DFT results

formula & space group & system & functional & computed band gap [eV] \\
\hline
CSe2 (carbon diselenide) & P42/mnm & under 2 GPa & optB86b-vdW & 1.69 \\
TaPt3Se8 & C2/m & [001] axis strained uniaxially by -1.6% & rVV10 & 0.00 \\